Computed values

Formula	Space group	System	Theory	Remark	Result
alpha-Al2O3	#167	interstitial Fe (Fe_i), in its lowest form at each charge	HSE06	the spin is unsure; the supercell may bias an open shell's anisotropy; not checked against measurements	defect level E(+3/+2) − E_v, hydrostatic strain with ΔV/V₀ = -1.5% 1.844 eV; defect level E(+3/+2) − E_v, hydrostatic strain with ΔV/V₀ = +1.5% 2.006 eV; thermodynamic transition level ε(+3/+2) relative to the valence band maximum under -2% biaxial strain in the (001) plane 1.774 eV; thermodynamic transition level ε(+3/+2) relative to the valence band maximum under +2% biaxial strain in the (001) plane 1.848 eV; defect level E(+3/+2) − E_v, uniaxially stressed along [100] to -1% strain 1.903 eV; defect level E(+3/+2) − E_v, uniaxially stressed along [100] to +1% strain 1.910 eV
wurtzite AlN	P63mc	Ca on Al's site next to a vacancy of N, in its lowest form at each charge	HSE06	not checked against measurements	defect level E(+2/+1) − E_v, hydrostatic strain with ΔV/V₀ = -1.5% 1.435 eV; defect level E(+2/+1) − E_v, hydrostatic strain with ΔV/V₀ = +1.5% 1.508 eV; thermodynamic transition level ε(+2/+1) relative to the valence band maximum under -2% biaxial strain in the (001) plane 1.587 eV; thermodynamic transition level ε(+2/+1) relative to the valence band maximum under +2% biaxial strain in the (001) plane 1.375 eV; (+2/+1) charge transition level above the VBM at -1% strain under uniaxial stress along [100], most favorable defect orientation 1.474 eV; (+2/+1) charge transition level above the VBM at +1% strain under uniaxial stress along [100], most favorable defect orientation 1.446 eV
beta-Ga2O3	#12	Ca–vacancy defect pair (Ca_Ga–V_O), in its lowest form at each charge	HSE06	the supercell may bias an open shell's anisotropy; its two charges lie on unlike sites or axes; not checked against measurements	defect level E(+2/+1) − E_v, hydrostatic strain with ΔV/V₀ = -1.5% 0.423 eV; defect level E(+2/+1) − E_v, hydrostatic strain with ΔV/V₀ = +1.5% 0.282 eV; thermodynamic transition level ε(+2/+1) relative to the valence band maximum under -2% biaxial strain in the (001) plane 0.414 eV; thermodynamic transition level ε(+2/+1) relative to the valence band maximum under +2% biaxial strain in the (001) plane 0.193 eV; defect level E(+2/+1) − E_v, uniaxially stressed along [100] to -1% strain 0.418 eV; defect level E(+2/+1) − E_v, uniaxially stressed along [100] to +1% strain 0.283 eV
MgO	-	F–Sc defect pair (F_O–Sc_Mg), in its lowest form at each charge	HSE06	the spin is unsure; the supercell may bias an open shell's anisotropy; not checked against measurements	defect level E(+1/0) − E_v, hydrostatic strain with ΔV/V₀ = -1.5% 6.469 eV; defect level E(+1/0) − E_v, hydrostatic strain with ΔV/V₀ = +1.5% 6.309 eV; thermodynamic transition level +1/0 above the valence band edge for -2% biaxial strain on (001), in the most stable defect orientation 6.474 eV; thermodynamic transition level +1/0 above the valence band edge for +2% biaxial strain on (001), in the most stable defect orientation 6.149 eV; (+1/0) charge transition level above the VBM at -1% strain under uniaxial stress along [110], most favorable defect orientation 6.364 eV; (+1/0) charge transition level above the VBM at +1% strain under uniaxial stress along [110], most favorable defect orientation 6.273 eV
GaAs	-	Ga–O defect pair (Ga_As–O_As), in its lowest form at each charge	HSE06	-	defect level E(0/-1) − E_v, hydrostatic strain with ΔV/V₀ = -1.5% 0.483 eV; defect level E(0/-1) − E_v, hydrostatic strain with ΔV/V₀ = +1.5% 0.510 eV; thermodynamic transition level 0/-1 above the valence band edge for -2% biaxial strain on (001), in the most stable defect orientation 0.383 eV; thermodynamic transition level 0/-1 above the valence band edge for +2% biaxial strain on (001), in the most stable defect orientation 0.405 eV; (0/-1) charge transition level above the VBM at -1% strain under uniaxial stress along [110], most favorable defect orientation 0.469 eV; (0/-1) charge transition level above the VBM at +1% strain under uniaxial stress along [110], most favorable defect orientation 0.482 eV
zinc-blende CdTe	F-43m	vacancy of Cd, in its lowest form at each charge	HSE06	not checked against measurements	defect level E(0/-2) − E_v, hydrostatic strain with ΔV/V₀ = -1.5% 0.508 eV; defect level E(0/-2) − E_v, hydrostatic strain with ΔV/V₀ = +1.5% 0.595 eV; thermodynamic transition level 0/-2 above the valence band edge for -2% biaxial strain on (001), in the most stable defect orientation 0.511 eV; thermodynamic transition level 0/-2 above the valence band edge for +2% biaxial strain on (001), in the most stable defect orientation 0.527 eV; (0/-2) charge transition level above the VBM at -1% strain under uniaxial stress along [110], most favorable defect orientation 0.524 eV; (0/-2) charge transition level above the VBM at +1% strain under uniaxial stress along [110], most favorable defect orientation 0.546 eV
cubic BN	-	Si–vacancy defect pair (Si_B–V_N), in its lowest form at each charge	HSE06	not checked against measurements	defect level E(+2/+1) − E_v, hydrostatic strain with ΔV/V₀ = -1.5% 2.515 eV; defect level E(+2/+1) − E_v, hydrostatic strain with ΔV/V₀ = +1.5% 2.617 eV; thermodynamic transition level +2/+1 above the valence band edge for -2% biaxial strain on (001), in the most stable defect orientation 2.213 eV; thermodynamic transition level +2/+1 above the valence band edge for +2% biaxial strain on (001), in the most stable defect orientation 2.386 eV; (+2/+1) charge transition level above the VBM at -1% strain under uniaxial stress along [110], most favorable defect orientation 2.446 eV; (+2/+1) charge transition level above the VBM at +1% strain under uniaxial stress along [110], most favorable defect orientation 2.491 eV
monoclinic HfO2	P21/c	N on O's site next to Sc on Hf's site, in its lowest form at each charge	HSE06	the pair may not be bound; the supercell may bias an open shell's anisotropy; its two charges lie on unlike sites or axes; not checked against measurements	defect level E(+1/-2) − E_v, hydrostatic strain with ΔV/V₀ = -1.5% 2.163 eV; defect level E(+1/-2) − E_v, hydrostatic strain with ΔV/V₀ = +1.5% 2.131 eV; thermodynamic transition level ε(+1/-2) relative to the valence band maximum under -2% biaxial strain in the (001) plane 2.234 eV; thermodynamic transition level ε(+1/-2) relative to the valence band maximum under +2% biaxial strain in the (001) plane 2.114 eV; defect level E(+1/-2) − E_v, uniaxially stressed along [100] to -1% strain 2.169 eV; defect level E(+1/-2) − E_v, uniaxially stressed along [100] to +1% strain 2.116 eV
monoclinic ZrO2	P21/c	Ca on Zr's site next to Nb on Zr's site, in its lowest form at each charge	HSE06	the supercell may bias an open shell's anisotropy; its two charges lie on unlike sites or axes; not checked against measurements	defect level E(-1/-2) − E_v, hydrostatic strain with ΔV/V₀ = -1.5% 4.308 eV; defect level E(-1/-2) − E_v, hydrostatic strain with ΔV/V₀ = +1.5% 4.240 eV; thermodynamic transition level ε(-1/-2) relative to the valence band maximum under -2% biaxial strain in the (001) plane 4.482 eV; thermodynamic transition level ε(-1/-2) relative to the valence band maximum under +2% biaxial strain in the (001) plane 4.102 eV; defect level E(-1/-2) − E_v, uniaxially stressed along [100] to -1% strain 4.317 eV; defect level E(-1/-2) − E_v, uniaxially stressed along [100] to +1% strain 4.212 eV